Q: What does LAK on r²SCAN geometries give for a Ga atom (bonded to 4 O; 3.58 Å from the defect) at an O vacancy (charge 0; the missing O was bonded to 1 In, 1 Ga and 1 Zn; nearest metals Ga at 1.6 Å, In at 2.4 Å, Zn at 2.5 Å, Zn at 2.8 Å and In at 3.0 Å) in amorphous InGaZnO4 (cooled at 270 K/ps) (remark: such values missed their lab check; a learned potential made the glass; it may ionize in a larger cell)?
A: The ⁷¹Ga NMR quadrupolar coupling parameter C_Q is 22.5 MHz.